First-principles data

r2SCAN+U+rVV10 shifted to the HSE06 gap run on FeOCl in Pmmn finished: refractive index n_a at 589 nm = 2.30, refractive index n along [010] at λ = 589 nm = 2.24, refractive index along the c axis at 589 nm = 2.15
r2SCAN shifted to the HSE06 gap run on RaB2C2 in I4/mcm finished: ordinary refractive index at 589 nm = 1.80, refractive index along the c axis at 589 nm = 2.62
r2SCAN+rVV10 shifted to the HSE06 gap run on C14H16Cl2N4O4 in C2/c finished: refractive index (589 nm, nearly ⊥ bc plane) = 1.68, refractive index n along [010] at λ = 589 nm = 1.76, refractive index at 4° from [001] at a wavelength of 589 nm = 1.97
r2SCAN shifted to the HSE06 gap run on CaTh(BO3)2 in R-3 finished: ordinary refractive index at 589 nm = 1.77, refractive index along the c axis at 589 nm = 1.71
r2SCAN+rVV10 shifted to the HSE06 gap run on Rb2PdBr4 in P4/mmm finished: ordinary refractive index at 589 nm = 1.95, refractive index along the c axis at 589 nm = 1.65
r2SCAN+rVV10 shifted to the HSE06 gap run on CsNaPtBi2 in Cmcm finished: refractive index n_a at 589 nm = 3.21, refractive index n along [010] at λ = 589 nm = 3.53, refractive index along the c axis at 589 nm = 3.72
r2SCAN+U shifted to the HSE06 gap run on MnPtO4 in P21/c finished: refractive index at 23° from [001] at a wavelength of 589 nm = 3.40, refractive index n along [010] at λ = 589 nm = 3.46, principal refractive index at 589 nm (43° from a) = 3.62
r2SCAN+rVV10 shifted to the HSE06 gap run on Tl2PtBrCl3 in Amm2 finished: refractive index n_a at 589 nm = 2.01, refractive index n along [010] at λ = 589 nm = 2.13, refractive index along the c axis at 589 nm = 2.12
r2SCAN shifted to the HSE06 gap+SOC run on CsNaPdBi2 in Cmcm finished: refractive index n_a at 589 nm = 3.14, refractive index n along [010] at λ = 589 nm = 2.38, refractive index along the c axis at 589 nm = 2.82
r2SCAN+rVV10 shifted to the HSE06 gap run on C7H9Cl4Hg2NO in P-1 finished: principal refractive index at 589 nm (18° from a) = 1.75, refractive index at 34° from [001] at a wavelength of 589 nm = 1.89, principal refractive index at 589 nm (22° from b) = 1.96
r2SCAN shifted to the HSE06 gap run on Ba2TmAg5S6 in C2/m finished: refractive index n along [010] at λ = 589 nm = 2.62, principal refractive index at 589 nm (28° from a) = 2.70, refractive index at 33° from [001] at a wavelength of 589 nm = 2.73
r2SCAN+rVV10 shifted to the HSE06 gap run on Rb2Cd2PdCl8 in C2/m finished: refractive index at 35° from [001] at a wavelength of 589 nm = 1.80, refractive index n along [010] at λ = 589 nm = 1.87, principal refractive index at 589 nm (53° from a) = 1.96
r2SCAN shifted to the HSE06 gap run on Zn2GaSbO6 in R3 finished: ordinary refractive index at 589 nm = 2.01, refractive index along the c axis at 589 nm = 1.98
r2SCAN+U+rVV10 shifted to the HSE06 gap run on NiC4O4·4H2O in C2/c finished: n(589 nm, E ⊥ ab) = 1.52, refractive index n_a at 589 nm = 1.91, refractive index n along [010] at λ = 589 nm = 1.95
r2SCAN+rVV10 shifted to the HSE06 gap run on Tl2HgAuCl6 in C2/m finished: refractive index n along [010] at λ = 589 nm = 1.55, refractive index at 57° from [001] at a wavelength of 589 nm = 2.07, principal refractive index at 589 nm (28° from a) = 2.20
r2SCAN+U shifted to the HSE06 gap run on CuFeAlO4 in C2221 finished: refractive index n_a at 589 nm = 2.17, refractive index n along [010] at λ = 589 nm = 1.99, refractive index along the c axis at 589 nm = 2.10
r2SCAN shifted to the HSE06 gap run on Y2HfO5 in Pnma finished: refractive index n_a at 589 nm = 1.97, refractive index n along [010] at λ = 589 nm = 2.00, refractive index along the c axis at 589 nm = 1.96
r2SCAN shifted to the HSE06 gap run on ErCuS2 in Pnma finished: refractive index n_a at 589 nm = 2.66, refractive index n along [010] at λ = 589 nm = 2.83, refractive index along the c axis at 589 nm = 2.84
r2SCAN+rVV10 shifted to the HSE06 gap run on Bi2AlS4Cl in C2/m finished: refractive index at 589 nm nearly normal to the ab plane = 3.02, principal refractive index at 589 nm (8° from a) = 3.21, refractive index n along [010] at λ = 589 nm = 3.23
r2SCAN shifted to the HSE06 gap run on CuPdO2 in Pmna finished: refractive index n_a at 589 nm = 3.10, refractive index n along [010] at λ = 589 nm = 2.79, refractive index along the c axis at 589 nm = 2.86
r2SCAN shifted to the HSE06 gap+SOC run on BiCu2InSe4 in I-42m finished: ordinary refractive index at 589 nm = 3.14, refractive index along the c axis at 589 nm = 3.79
r2SCAN+rVV10 shifted to the HSE06 gap run on CsRb2Bi2Cl9 in P-3m1 finished: ordinary refractive index at 589 nm = 1.97, refractive index along the c axis at 589 nm = 1.98
r2SCAN+rVV10 shifted to the HSE06 gap run on C8H18N2O9 in P2/c finished: principal refractive index at 589 nm (58° from a) = 1.48, refractive index n along [010] at λ = 589 nm = 1.62, refractive index at 27° from [001] at a wavelength of 589 nm = 1.65
r2SCAN+rVV10 shifted to the HSE06 gap run on Cs2LiSrCl5 in Cmc21 finished: refractive index n_a at 589 nm = 1.64, refractive index n along [010] at λ = 589 nm = 1.63, refractive index along the c axis at 589 nm = 1.62
r2SCAN shifted to the HSE06 gap run on TlVPS5 in C2/m finished: refractive index at 27° from [001] at a wavelength of 589 nm = 2.53, refractive index n along [010] at λ = 589 nm = 2.76, principal refractive index at 589 nm (38° from a) = 2.83
r2SCAN+U shifted to the HSE06 gap run on BaSrCrO4 in P21/m finished: refractive index n along [010] at λ = 589 nm = 1.86, principal refractive index at 589 nm (9° from a) = 1.93, refractive index at 589 nm nearly normal to the ab plane = 1.94
r2SCAN+rVV10 shifted to the HSE06 gap run on C13H14ClN in P21 finished: principal refractive index at 589 nm (13° from a) = 1.77, refractive index n along [010] at λ = 589 nm = 1.85, refractive index at 19° from [001] at a wavelength of 589 nm = 1.95
r2SCAN+U shifted to the HSE06 gap run on KCoFe(PO4)2 in P21/c finished: refractive index (589 nm, nearly ⊥ bc plane) = 1.73, refractive index n along [010] at λ = 589 nm = 1.75, refractive index at 4° from [001] at a wavelength of 589 nm = 1.77
r2SCAN+rVV10 shifted to the HSE06 gap run on K2CuVS4 in Fddd finished: refractive index n_a at 589 nm = 2.81, refractive index n along [010] at λ = 589 nm = 2.52, refractive index along the c axis at 589 nm = 2.41
r2SCAN+rVV10 shifted to the HSE06 gap run on K4CuAgSb2 in C2/m finished: refractive index n along [010] at λ = 589 nm = 2.74, refractive index at 38° from [001] at a wavelength of 589 nm = 3.44, principal refractive index at 589 nm (36° from a) = 3.50
r2SCAN+rVV10 shifted to the HSE06 gap run on K2Hg3Ge2S8 in C2 finished: refractive index n along [010] at λ = 589 nm = 2.24, principal refractive index at 589 nm (40° from a) = 2.46, refractive index at 44° from [001] at a wavelength of 589 nm = 2.54
r2SCAN+rVV10 shifted to the HSE06 gap run on MgCrO4·5H2O in P-1 finished: refractive index at 27° from [001] at a wavelength of 589 nm = 1.73, principal refractive index at 589 nm (50° from a) = 1.76, principal refractive index at 589 nm (28° from b) = 1.76